According to PBE, CaGaScN2 (#160) (remark: doubtful) has an electron band mass of 0.91 m0.
At the PBE+D3(BJ) level, Pt2SSeTe2 (#156) shows a volume of 21 A^3/atom.
According to LDA, InSbPAs (#25) has a DOS within ~0.2 eV of EF of 0.303 states/eV per atom and an average Fermi velocity of 7.352 10⁵ m/s.
According to PBEsol, Nb4O5S5 (#2) has a unit-cell edge length a of 5.384 Å, a lattice constant b of 6.154 Å, a unit-cell parameter c of 9.988 Å, a density of 3.215 g cm⁻³ and an average distance from each atom to its closest neighbor of 2.050 Å.